Si, Tl on a lattice site (TlSi), charge 0, spin 1/2, about C3v symmetry, nucleus: Tl with 4 Si at 2.52 to 2.64 Å, part of the defect, 2.64 Å from the atom with the most spin by HSE06 (remark: probably depends on the cell's size) => spin-up minus spin-down electron count in the atom's Voronoi cell 0.099 electrons, s-orbital spin population in the atom's PAW sphere -0.003 electrons, integrated p spin density inside the atomic PAW sphere 0.061 electrons, d-projected spin magnetization within the atom's PAW sphere 0.007 electrons